Q: What does DFT-PBEsol give for the band of the Si-O stretch of O bonded to Hf and Si (mixed with the bend of OH bonded to Si; motion of the slab's own bonds; the lower in wavenumber of 2 such; 2 modes per cell) at the reacting site after the step O-H* + O-Hf(NEtMe)3* → (O)2Hf(NEtMe)2* + HNEtMe (earlier: Hf(NEtMe)4 binds at O-H and loses NEtMe as HNEtMe) on amorphous SiO2 with 4.1 OH per nm² (1.5 nm² cell) (remark: such values missed their lab check in r2SCAN+rVV10; one small patch, and a learned potential made the glass; the product may have lower forms)?
A: The harmonic wavenumber (intensity-weighted mean) is 937 cm-1.

Q: What does rev-vdW-DF2 give for the band of the symmetric C-H stretch of CH3 bonded to O (2 modes per cell) at the reacting site after the step Si-H* + SiPh(OMe)3 → Si-SiPh(OMe)2* + MeOH on Si(100)-(2×1), with one H on each dimer atom (1.2 nm² cell) (remark: the product may have lower forms)?
A: The harmonic wavenumber (intensity-weighted mean) is 2890 cm-1.